Calculations on the (11-20) HgCdSSe surface (P3m1, No. 156) (slab thickness = 8.5 Å) with DFT-PBEsol yield a ⟨dNN⟩ of 2.510 Å, a film thickness t from the outermost nuclear positions of 7.037 Å and a shortest nearest-neighbor distance of 2.443 Å.
With DFT (r2SCAN), we obtain for the (1 0 0) Al3ZnBa surface (I-4m2, No. 119) (slab thickness = 8.9 Å) a ⟨dNN⟩ of 2.811 Å, a film thickness t from the outermost nuclear positions of 7.205 Å and a shortest nearest-neighbor distance of 2.588 Å.
Calculations on the (11-20) GaSc4GeC2 surface (P-6m2, No. 187) (slab thickness = 8.2 Å) with DFT (r2SCAN) yield a ⟨dNN⟩ of 2.283 Å, a film thickness t from the outermost nuclear positions of 6.445 Å and a shortest nearest-neighbor distance of 2.129 Å.
With DFT-PBEsol, we obtain for a film with its surfaces parallel to the (11-20) planes of ScRbS2 (about 10 Å thick, with sodium in place of the outermost rubidium) a ⟨dNN⟩ of 2.643 Å, a vertical height h between the lowest and highest atoms of 7.668 Å and a substituent–host nearest-neighbor distance in the film of 3.102 Å.
With DFT (r2SCAN), we obtain for the (1 0 0) ZnNi2Ca2 surface (Immm, No. 71) (slab thickness = 6.1 Å) a ⟨dNN⟩ of 2.561 Å, a film thickness t from the outermost nuclear positions of 4.494 Å and a shortest nearest-neighbor distance of 2.262 Å.
Calculations on the (1 0 0) CuBaPS4 surface (I-4, No. 82) (slab thickness = 13.5 Å) with hybrid DFT (HSE06) yield a ⟨dNN⟩ of 2.233 Å, a film thickness t from the outermost nuclear positions of 11.87 Å and a shortest nearest-neighbor distance of 2.003 Å.
Calculations on the (10-10) HfGa2CdO6 surface (P-3m1, No. 164) (slab thickness = 11.9 Å) with hybrid DFT (HSE06) yield a ⟨dNN⟩ of 1.912 Å, a film thickness t from the outermost nuclear positions of 11.20 Å and a shortest nearest-neighbor distance of 1.740 Å.
With DFT-PBEsol, we obtain for the (1 0 0) stannite SnFeCu2S4 surface (slab thickness = 5.4 Å) (remark: not the ground state) a ⟨dNN⟩ of 2.188 Å, a film thickness t from the outermost nuclear positions of 5.085 Å and a shortest nearest-neighbor distance of 2.091 Å.
Calculations on the (1 0 0) TiZr5C6 surface (C2/m, No. 12) (slab thickness = 13.8 Å) with DFT (r2SCAN) yield a ⟨dNN⟩ of 2.259 Å, a film thickness t from the outermost nuclear positions of 11.59 Å and a shortest nearest-neighbor distance of 2.210 Å.
With DFT (r2SCAN), we obtain for the (100) surface of YCuAs2 (I4/mmm) (7.7 Å film) a ⟨dNN⟩ of 2.585 Å, a film thickness t from the outermost nuclear positions of 6.656 Å and a shortest nearest-neighbor distance of 2.322 Å.
With hybrid DFT (HSE06), we obtain for the (1 0 0) Ga5PAs4 surface (I-4m2, No. 119) (slab thickness = 6.0 Å) a ⟨dNN⟩ of 2.419 Å, a film thickness t from the outermost nuclear positions of 4.481 Å and a shortest nearest-neighbor distance of 2.357 Å.
Calculations on the (1 0 1) Fe2EuSi2 surface (I4/mmm, No. 139) (slab thickness = 3.6 Å) with DFT-PBEsol yield a ⟨dNN⟩ of 2.372 Å, a film thickness t from the outermost nuclear positions of 3.007 Å and a shortest nearest-neighbor distance of 2.246 Å.
With DFT (r2SCAN), we obtain for the (1 0 0) Ni2LaSbN surface (Cmcm, No. 63) (slab thickness = 5.6 Å) a ⟨dNN⟩ of 2.122 Å, a film thickness t from the outermost nuclear positions of 4.304 Å and a shortest nearest-neighbor distance of 1.743 Å.
With DFT (r2SCAN), we obtain for the (100) surface of SrHfPt (P4/nmm) (9.3 Å film) a ⟨dNN⟩ of 2.813 Å, a film thickness t from the outermost nuclear positions of 7.273 Å and a shortest nearest-neighbor distance of 2.531 Å.
Calculations on the (0 0 1) V2Hf2C3 surface (C2/m, No. 12) (slab thickness = 10.0 Å) with DFT-PBEsol yield a ⟨dNN⟩ of 2.038 Å, a film thickness t from the outermost nuclear positions of 8.225 Å and a shortest nearest-neighbor distance of 1.903 Å.
Calculations on a two-dimensional crystal of BiSbSeTe2 (Cm, No. 8) (1L) with r2SCAN+D3(BJ) yield a ⟨dNN⟩ of 2.993 Å, a vertical height h between the lowest and highest atoms of 7.221 Å, a lattice parameter a of 4.236 Å and a cell length b of 22.05 Å.
Calculations on the (11-20) surface of ZrGe2O6 (P-31m) (9.8 Å film) with hybrid DFT (HSE06) yield a ⟨dNN⟩ of 1.863 Å, a film thickness t from the outermost nuclear positions of 9.177 Å and a shortest nearest-neighbor distance of 1.784 Å.
Calculations on the (1 1 0) Ni4Ti surface (I4/m, No. 87) (slab thickness = 7.9 Å) with DFT (r2SCAN) yield a ⟨dNN⟩ of 2.422 Å, a film thickness t from the outermost nuclear positions of 6.848 Å and a shortest nearest-neighbor distance of 2.385 Å.
Calculations on the (0 0 1) MoW2 surface (Cmcm, No. 63) (slab thickness = 6.7 Å) with DFT (r2SCAN) yield a ⟨dNN⟩ of 2.682 Å, a film thickness t from the outermost nuclear positions of 4.343 Å and a shortest nearest-neighbor distance of 2.675 Å.
Calculations on the (001) surface of CsI2Br (Pnma) (4.8 Å film) with DFT (r2SCAN) yield a ⟨dNN⟩ of 3.024 Å, a film thickness t from the outermost nuclear positions of 5.106 Å and a shortest nearest-neighbor distance of 2.809 Å.
With hybrid DFT (HSE06), we obtain for the (1 1 0) CdBa2TeO6 surface (Fm-3m, No. 225) (slab thickness = 11.8 Å) a ⟨dNN⟩ of 2.117 Å, a film thickness t from the outermost nuclear positions of 11.20 Å and a shortest nearest-neighbor distance of 1.852 Å.
With DFT (r2SCAN), we obtain for the (101) surface of LaNi4Si2 (I4/mcm) (10.3 Å film) a ⟨dNN⟩ of 2.344 Å, a film thickness t from the outermost nuclear positions of 9.617 Å and a shortest nearest-neighbor distance of 2.249 Å.
Calculations on the (1 0 0) Sc5AsTe5 surface (C2/m, No. 12) (slab thickness = 12.0 Å) with DFT (r2SCAN) yield a ⟨dNN⟩ of 2.776 Å, a film thickness t from the outermost nuclear positions of 10.65 Å and a shortest nearest-neighbor distance of 2.608 Å.
Calculations on the (1 1 0) PtSmSi surface (I41md, No. 109) (slab thickness = 5.9 Å) with DFT-PBEsol yield a ⟨dNN⟩ of 2.552 Å, a film thickness t from the outermost nuclear positions of 4.311 Å and a shortest nearest-neighbor distance of 2.312 Å.
With DFT-PBEsol, we obtain for the (010) surface of FePd5 (Cmmm) (17.2 Å film) a ⟨dNN⟩ of 2.659 Å, a film thickness t from the outermost nuclear positions of 15.11 Å and a shortest nearest-neighbor distance of 2.625 Å.
With DFT (r2SCAN), we obtain for the (0 0 1) ZnRhMg surface (I4/mmm, No. 139) (slab thickness = 6.8 Å) a ⟨dNN⟩ of 2.598 Å, a film thickness t from the outermost nuclear positions of 4.846 Å and a shortest nearest-neighbor distance of 2.522 Å.
With DFT (r2SCAN), we obtain for the (1 1 0) Au5Hf3 surface (P4/mmm, No. 123) (slab thickness = 9.9 Å) a ⟨dNN⟩ of 2.814 Å, a film thickness t from the outermost nuclear positions of 7.751 Å and a shortest nearest-neighbor distance of 2.734 Å.
With DFT (r2SCAN), we obtain for the (1 0 0) VTa4Ge3 surface (I4/mcm, No. 140) (slab thickness = 10.0 Å) a ⟨dNN⟩ of 2.593 Å, a film thickness t from the outermost nuclear positions of 9.140 Å and a shortest nearest-neighbor distance of 2.503 Å.
With DFT (r2SCAN), we obtain for the (0 1 0) InAg2 surface (Pnma, No. 62) (slab thickness = 6.3 Å) a ⟨dNN⟩ of 2.893 Å, a film thickness t from the outermost nuclear positions of 4.513 Å and a shortest nearest-neighbor distance of 2.854 Å.
Calculations on the (11-20) Cd2MgSSe2 surface (P3m1, No. 156) (slab thickness = 3.9 Å) with DFT-PBEsol yield a ⟨dNN⟩ of 2.460 Å, a film thickness t from the outermost nuclear positions of 2.881 Å and a shortest nearest-neighbor distance of 2.385 Å.
With DFT (r2SCAN), we obtain for the (1 0 0) AuNb2 surface (P4/nmm, No. 129) (slab thickness = 5.0 Å) a ⟨dNN⟩ of 2.688 Å, a film thickness t from the outermost nuclear positions of 3.601 Å and a shortest nearest-neighbor distance of 2.506 Å.
With DFT (r2SCAN), we obtain for the (1 0 0) AuNi2Zr2 surface (P4/mbm, No. 127) (slab thickness = 10.4 Å) a ⟨dNN⟩ of 2.558 Å, a film thickness t from the outermost nuclear positions of 8.983 Å and a shortest nearest-neighbor distance of 2.445 Å.